[r²SCAN+U] TiVO4 (P1): Ti 3d PDOS per atom integrated over occupied states = 1.9, mean energy of the filled titanium 3d states measured from the valence band edge = -4.66 eV, V 3d PDOS per atom integrated over occupied states = 2.9, mean energy of the filled vanadium 3d states measured from the valence band edge = -3.72 eV, O 2p PDOS per atom integrated over occupied states = 4.9, mean energy of the filled oxygen 2p states measured from the valence band edge = -3.89 eV
[r²SCAN+U shifted to the HSE06 gap] CrPO4·H2O (C2/c): direct-transition absorption onset at α = 1 × 10⁴ cm⁻¹ = 4.83 eV, calculated absorption onset relative to the band gap = 0.80 eV, direct-transition absorption onset at α = 10 × 10⁴ cm⁻¹ = 5.85 eV, direct-transition absorption coefficient α(589 nm) = 0.00 per μm, maximum theoretical PV efficiency for a 0.5-micrometer-thick absorber (direct absorption only) = 0.0 %
[r²SCAN shifted to the HSE06 gap] AcP3N6 (Ibam): n(0) = 2.05, ε_∞ = 4.20, refractive index n (λ = 589 nm) = 2.10, optical birefringence (λ → ∞) = 0.144, refractive-index anisotropy at 589 nm = 0.162, constringence = 27
[r2SCAN meta-GGA] BaCa2YAu4 (R-3m): bulk elastic modulus = 41 GPa